First-principles data

HSE06 run on AgInGeSe₂S₂ (#5) finished: calculated band gap = 2.30 eV
r²SCAN run on RbHf2N3 (P-3m1) finished: energy of formation = -1.57 eV/atom
r²SCAN run on Rb₇Bi₆ScHf₂O₁₈ (#162) finished: net moment = 0.00 μB/atom
r²SCAN run on Sc₃Ag₂Zn₂ (#71), (100) face finished: work function = 3.43 eV